DFT results

Formula	Space group	Case	Functional	Result
Ga₂InO₆Y	Cm	-2.4% uniaxial deformation along [100]	GGA-PBE	longest distance from Ga to its first shell of neighbours 2.182 Å; mean transverse strain 0.675 %
YSc5GaN7	Cm	+2.4% biaxial strain in the (001) plane	GGA-PBEsol	longest distance from Ga to its first shell of neighbours 2.279 Å; strain normal to the (001) plane -1.698 %
GaIn₂SeTe₂	Immm	-3% uniaxial deformation along [010]	r²SCAN	longest distance from Ga to its first shell of neighbours 2.967 Å; mean transverse strain 0.705 %
Cl₄GaLi	C2/m	-1.5% uniaxial deformation along [010]	PBE+D3(BJ)	longest distance from Ga to its first shell of neighbours 2.446 Å; mean transverse strain 0.347 %
Al₂GaInN₄	Cm	+4.5% uniaxial deformation along [001]	GGA-PBE	longest distance from Ga to its first shell of neighbours 2.106 Å; mean transverse strain -1.070 %
GaNbSe₄	P2/m	+0.8% (100) biaxial strain	PBE+D3(BJ)	longest distance from Ga to its first shell of neighbours 2.766 Å; strain normal to the (100) plane -0.907 %
Au₂GaInO₄	C2/m	-2% uniaxial deformation along [001]	r²SCAN	longest distance from Ga to its first shell of neighbours 2.044 Å; mean transverse strain 0.552 %
InGa4AlP6	Cm	+1.5% biaxial strain in the (100) plane	GGA-PBEsol	longest distance from Ga to its first shell of neighbours 2.408 Å; strain normal to the (100) plane -0.891 %
As₄GaIn₃	Pmm2	+1% (001) biaxial strain	GGA-PBEsol	longest distance from Ga to its first shell of neighbours 2.519 Å; strain normal to the (001) plane -1.175 %
Ga	Cmce	-	GGA-PBEsol	longest distance from Ga to its first shell of neighbours 2.772 Å
Ti2GaAl	Pmmm	+1% biaxial strain in the (001) plane	GGA-PBE	longest distance from Ga to its first shell of neighbours 2.853 Å; strain normal to the (001) plane -0.702 %
AlGaN₂	Pm	+1.5% (100) biaxial strain	GGA-PBEsol	longest distance from Ga to its first shell of neighbours 2.137 Å; strain normal to the (100) plane -0.665 %